When Al1 As2 Ga1 In2 P2 (space group Cmm2) is calculated with r²SCAN, the enthalpy of mixing ΔH_mix from the P-42m end members AlIn2GaAs4 and AlIn2GaP4 is 6.600 meV per atom.